DFT results

PBEsol gives Ta<sub>4</sub>Sr<sub>4</sub>BaO<sub>15</sub> in P3m1 (remark: doubtful: the cell and its end members may not have kept one structure) a mixing energy relative to Ba<sub>5</sub>Ta<sub>4</sub>O<sub>15</sub> and Sr<sub>5</sub>Ta<sub>4</sub>O<sub>15</sub> in the P-3m1 structure of -1.722 meV per atom.